Simulation summary

1. AuGaSTe (R3m), at 1.5 GPa: PBE+D3(BJ) cell length a 4.164 Å, lattice constant c 19.83 Å, mass per unit volume 7.133 g/cm^3, average nearest-neighbour interatomic distance 2.392 Å, minimum distance from Ga to its nearest neighbors 2.235 Å, maximum first-shell bond length around gallium 2.235 Å
2. hexagonal ScNbN2Br2 (No. 187): DFT (PBEsol) volume per atom 17.8 Å³/atom